Calculated properties

We ran r2SCAN+SOC on rubidium sodium copper arsenide (RbNa₂Cu₃As₂) [#166] and found that its spin-splitting energy ΔE (VB) is 0.00 meV, its α (VB spin splitting) is 0.00 eV Å, its conduction band spin-splitting energy is 0.00 meV and its spin-splitting parameter α of the conduction band is 0.00 eV Å.
When cesium cadmium zinc chloride (CsCdZnCl₅) [#15] is calculated with r2SCAN+SOC, the spin-splitting energy ΔE (VB) is 0.00 meV, the α (VB spin splitting) is 0.00 eV Å, the conduction band spin-splitting energy is 0.00 meV and the spin-splitting parameter α of the conduction band is 0.00 eV Å.